Calculated properties

## a Si dangling bond (backed by three O) near the interface of SiO2 on Si(001), 3.1 Å into the amorphous SiO2 from interface 1, total charge 0, reaction: Si-H → bare Si + H on a nearby anion
DFT (r2SCAN) results
remark: one path at one site in one model; the same calculation in HSE06 missed its lab check
activation energy of the forward reaction: 3.57 eV
energy of the transition state relative to the final state: 0.96 eV
energy change of the reaction (products minus reactants): 2.60 eV

## N-vacancy defect near the interface of pseudomorphically strained Al0.5Ga0.5N on GaN(0001), 1.0 Å into the Al0.5Ga0.5N from interface 1, the Ga face, (0001), of GaN against Al0.5Ga0.5N, total charge +2, reaction: H in the N vacancy → the vacancy + H on a nearby anion
hybrid DFT (HSE06) results
remark: one path at one site in one model; not checked against measurements
activation energy of the forward reaction: 2.35 eV

## a Ge dangling bond (backed by two Ge and one Si) near the interface of SiO2 on relaxed Si0.25Ge0.75(001), 0.5 Å into the Si0.25Ge0.75 from interface 2, total charge 0, reaction: Ge• + HCl → Ge-Cl + H
RPBE results
remark: one path at one site in one model; the released atom ends up bonded, not free; the climb out of an intermediate well exceeds this barrier; more than one step, with one saddle converged; the reactants have a lower arrangement; not checked against measurements
activation energy of the forward reaction: 0.10 eV

## unsaturated bond on a Ga atom bonded to three N atoms, close to the interface of Al2O3 on Al0.25Ga0.75N(0001), 0.9 Å into the Al0.25Ga0.75N from interface 1, the Ga face, (0001), of Al0.25Ga0.75N against Al2O3, total charge 0, reaction: Ga-H → bare Ga + H on a nearby anion
RPBE results
remark: one path at one site in one model; not checked against measurements
activation energy of the forward reaction: 2.27 eV
energy of the transition state relative to the final state: 0.69 eV
energy change of the reaction (products minus reactants): 1.58 eV